RuMo3CN (Imm2, no. 44) was studied in GGA-PBEsol, where its ΔH_f equals -0.15 eV per atom. CoHfSi (R-3m, no. 166) was studied in optB86b-vdW (remark: doubtful: it includes the strain energy of another functional's geometry), where its ΔH_f equals -0.39 eV per atom. GaNiHf (P-62m, no. 189) was studied in GGA-PBEsol, where its mean atomic volume equals 14.9 Å3/atom. V2Cu (Fmmm) (+2.4% biaxial strain in the (001) plane, other dimensions held) was studied in r²SCAN (remark: doubtful: the k-mesh, or the interpolation on it, may be too coarse), where its average DOS within approximately ±0.2 eV of the Fermi level equals 0.826 states/eV per atom. Ru6CoNi (Pm-3) was studied in r²SCAN (remark: doubtful), where its net spin moment equals 0.16 μ_B/atom. CsMnFeCl6 (P-31c) was studied in WC (remark: not the ground state; doubtful: the smearing may have much effect on the result), where its largest local magnetic moment (spin contribution) equals 4.469 Bohr magnetons. Within HSE06+D3(BJ), SnNbHfS6 (P-31m, no. 162) (remark: doubtful: it includes the strain energy of another functional's geometry) is found to have an energy relative to the ordered P312 structure of -0.932 meV atom⁻¹. Sr5N2SeS (Cm, no. 8) was studied in SevenNet-0+D3(BJ) (machine-learned potential), where its mean atomic volume equals 25.4 Å3/atom.